First-principles data

| formula | system | method | result |
|---|---|---|---|
| wurtzite AlN alloyed with Fe at 4.17% of the cation sites | relaxed lattice parameters and positions (zero stress), one Al46Fe2N48 SQS, no configurational averaging | r²SCAN+rVV10 | cell volume per cation 20.85 Å^3; lattice constant ratio (c/a) 1.602; average internal parameter u 0.3816; spin-only net moment per cell, calculation started from ferromagnetic alignment 10 μ_B |
| polar orthorhombic HfO2 (space group 29) with a cation-site Si fraction of 3.12% | no applied stress, one quasirandom Hf31SiO64 supercell, single-domain homogeneous reversal by way of the T phase (P4_2/nmc) | r²SCAN+rVV10 | transition-state volume per cation 33.16 Å^3; computed electronic band gap (at the transition state) 5.19 eV |